[r2SCAN meta-GGA] In-Ga-Zn oxide (amorphous, 1:4:1 metal atomic ratio), In atom (bonded to 5 O at 2.11 to 2.22 Å), defect-free, quenched sample 7 (remark: such values missed their lab check, which had only other elements; a learned potential made the glass): ¹¹⁵In nuclear quadrupole coupling constant (C_Q) = 265 MHz, electric field gradient asymmetry parameter = 0.40
[LAK on r2SCAN geometries] amorphous In-Ga-Zn oxide (In:Ga:Zn = 3:1:1), In atom (bonded to 4 O; to 5 O without the defect; 2.57 Å from the defect) at an O vacancy holding one H (charge +1; as H on metal; the missing O was bonded to 4 In; nearest metals In at 2.1 Å, In at 2.2 Å, In at 2.6 Å, In at 2.6 Å and In at 3.7 Å) (remark: such values missed their lab check, which had only other elements; a learned potential made the glass): ¹¹⁵In nuclear quadrupole coupling constant (C_Q) = 273 MHz
[LAK on r2SCAN geometries] In-Ga-Zn oxide (amorphous, 3:2:1 metal atomic ratio), In atom (bonded to 4 O and 1 H; to 5 O without the defect; 1.86 Å from the defect) at interstitial H (charge -1; as H on metal; nearest metals Zn at 1.7 Å, In at 1.8 Å, In at 2.6 Å, In at 3.3 Å and Ga at 3.7 Å) (remark: such values missed their lab check, which had only other elements; a learned potential made the glass; usually not the lowest form at this charge): ¹¹⁵In nuclear quadrupole coupling constant (C_Q) = -150 MHz
[r2SCAN meta-GGA] In-Ga-Zn oxide (amorphous, 1:2:1 metal atomic ratio), In atom (bonded to 4 O; to 5 O without the defect; 2.37 Å from the defect) at an O vacancy (charge +2; the missing O was bonded to 1 In and 2 Ga; nearest metals Ga at 2.0 Å, In at 2.4 Å, Ga at 3.0 Å, Ga at 3.1 Å and Ga at 3.2 Å) (remark: such values missed their lab check, which had only other elements; a learned potential made the glass): ¹¹⁵In nuclear quadrupole coupling constant (C_Q) = 296 MHz, electric field gradient asymmetry parameter = 0.11
[LAK on r2SCAN geometries] amorphous In-Ga oxide (In:Ga = 2:1), In atom (bonded to 4 O and 1 H; to 5 O without the defect; 1.95 Å from the defect) at an O vacancy holding two H (charge 0; as two H on metals; the missing O was bonded to 2 In and 2 Ga; nearest metals Ga at 2.0 Å, Ga at 2.0 Å, In at 2.6 Å, In at 2.6 Å and Ga at 3.5 Å) (remark: such values missed their lab check, which had only other elements; a learned potential made the glass): ¹¹⁵In nuclear quadrupole coupling constant (C_Q) = -266 MHz
[LAK on r2SCAN geometries] In-Ga-Zn oxide (amorphous, 10:1:1 metal atomic ratio), In atom (bonded to 6 O; 3.30 Å from the defect) at interstitial H (charge -1; as H on metal; nearest metals Ga at 1.6 Å, In at 2.9 Å, In at 3.1 Å, Zn at 3.2 Å and In at 3.3 Å) (remark: such values missed their lab check, which had only other elements; a learned potential made the glass; the structure isn't a minimum in HSE06; usually not the lowest form at this charge): ¹¹⁵In nuclear quadrupole coupling constant (C_Q) = -216 MHz
[r2SCAN meta-GGA] amorphous ternary oxide containing indium and gallium in a mole ratio of 3 to 1, In atom (bonded to 6 O at 2.10 to 2.44 Å), defect-free, quenched sample 8 (remark: such values missed their lab check, which had only other elements; a learned potential made the glass): ¹¹⁵In nuclear quadrupole coupling constant (C_Q) = 285 MHz, electric field gradient asymmetry parameter = 0.62
[LAK on r2SCAN geometries] am-In2O3, In atom (bonded to 6 O; 3.41 Å from the defect) at interstitial H (charge -1; as H on metal; nearest metals In at 1.9 Å, In at 2.1 Å, In at 2.9 Å, In at 3.3 Å and In at 3.4 Å) (remark: such values missed their lab check, which had only other elements; a learned potential made the glass; usually not the lowest form at this charge; the sign means little, as η is near 1): ¹¹⁵In nuclear quadrupole coupling constant (C_Q) = -124 MHz
[r2SCAN meta-GGA] In-Ga-Zn oxide (amorphous, 2:1:2 metal atomic ratio), In atom (bonded to 4 O at 1.99 to 2.10 Å), defect-free, quenched sample 7 (remark: such values missed their lab check, which had only other elements; a learned potential made the glass): ¹¹⁵In nuclear quadrupole coupling constant (C_Q) = -296 MHz, electric field gradient asymmetry parameter = 0.55
[r2SCAN meta-GGA] amorphous ternary oxide containing indium and zinc in a mole ratio of 2 to 1, In atom (bonded to 5 O at 2.06 to 2.21 Å), defect-free, quenched sample 3 (remark: such values missed their lab check, which had only other elements; a learned potential made the glass; the sign means little, as η is near 1): ¹¹⁵In nuclear quadrupole coupling constant (C_Q) = -104 MHz, electric field gradient asymmetry parameter = 1
[HSE06 on r2SCAN geometries] In-Ga-Zn oxide (amorphous, 5:1:6 metal atomic ratio), In atom (bonded to 5 O; 3.35 Å from the defect) at an O vacancy with one H 2.4 Å away (charge -1; as H on metal; the missing O was bonded to 1 In and 2 Zn; the metals nearest to the vacant site are Zn at 1.5 Å, Zn at 1.6 Å, In at 2.4 Å, Zn at 2.8 Å and Zn at 2.9 Å) (remark: such values missed their lab check, which had only other elements; a learned potential made the glass; it may ionize in a larger cell; metals trap two of the electrons, and in HSE06 such forms are almost never as stable as charge +1): ¹¹⁵In nuclear quadrupole coupling constant (C_Q) = -98 MHz
[HSE06 on r2SCAN geometries] amorphous ternary oxide containing indium and gallium in a mole ratio of 1 to 5, In atom (bonded to 5 O; to 4 O without the defect; 3.83 Å from the defect) at interstitial H (charge -1; as H on metal; nearest metals Ga at 1.5 Å, In at 2.5 Å, Ga at 2.8 Å, Ga at 2.9 Å and Ga at 3.2 Å) (remark: such values missed their lab check, which had only other elements; a learned potential made the glass; usually not the lowest form at this charge): ¹¹⁵In nuclear quadrupole coupling constant (C_Q) = -197 MHz
[LAK on r2SCAN geometries] In-Ga-Zn oxide (amorphous, 2:1:1 metal atomic ratio), In atom (with a share of the trapped electrons; neighbours O at 2.12, 2.15, 2.18 and 2.29 Å; nearest metal Ga at 2.66 Å; 1.68 Å from the defect) at an O vacancy with one H 3.4 Å away (charge -1; as H on metal; the missing O was bonded to 3 In and 1 Zn; the metals nearest to the vacant site are Ga at 1.6 Å, In at 1.7 Å, In at 2.4 Å, Zn at 3.0 Å and In at 3.6 Å) (remark: such values missed their lab check, which had only other elements; a learned potential made the glass; metals trap two of the electrons, and in HSE06 such forms are almost never as stable as charge +1): ¹¹⁵In nuclear quadrupole coupling constant (C_Q) = -220 MHz, electric field gradient asymmetry parameter = 0.47
[LAK on r2SCAN geometries] In-Ga-Zn oxide (amorphous, 2:1:3 metal atomic ratio), In atom (bonded to 6 O; 2.82 Å from the defect) at interstitial H (charge -1; as a hydroxyl; nearest metals Zn at 2.6 Å, Zn at 2.6 Å, In at 2.6 Å, In at 2.8 Å and In at 2.8 Å) (remark: such values missed their lab check, which had only other elements; a learned potential made the glass; it may ionize in a larger cell; metals trap two of the electrons, and in HSE06 such forms are almost never as stable as charge +1; includes a lasting rearrangement of the glass): ¹¹⁵In nuclear quadrupole coupling constant (C_Q) = 207 MHz
[r2SCAN meta-GGA] amorphous ternary oxide containing indium and zinc in a mole ratio of 5 to 1, In atom (bonded to 5 O at 2.06 to 2.20 Å), defect-free, quenched sample 7 (remark: such values missed their lab check, which had only other elements; a learned potential made the glass; the sign means little, as η is near 1): ¹¹⁵In nuclear quadrupole coupling constant (C_Q) = -69 MHz, electric field gradient asymmetry parameter = 0.97
[LAK on r2SCAN geometries] amorphous ternary oxide containing indium and zinc in a mole ratio of 1 to 3, In atom (bonded to 5 O; 3.67 Å from the defect) at an O vacancy holding one H (charge -1; as H on metal; the missing O was bonded to 3 In and 1 Zn; nearest metals Zn at 1.8 Å, In at 1.9 Å, Zn at 2.0 Å, In at 2.8 Å and In at 3.7 Å) (remark: such values missed their lab check, which had only other elements; a learned potential made the glass; it may ionize in a larger cell; metals trap two of the electrons, and in HSE06 such forms are almost never as stable as charge +1; includes a lasting rearrangement of the glass): ¹¹⁵In nuclear quadrupole coupling constant (C_Q) = 189 MHz